We ran HSE06 ΔSCF on r2SCAN+rVV10 geometries on an F atom (bonded to C; one of 3 alike) of intact adsorbed CF3COOH on fluorinated (1̄11) surface of monoclinic HfO₂ with 18.3 F atoms per nm² (adsorption density 0.76 nm⁻²) (remark: not checked against measurements; the surface is metastable, as it has a lower form; a bond of the surface opens) and found that its F 1s binding energy shift relative to F bonded to C in gas-phase CF₃COOH is -0.06 eV.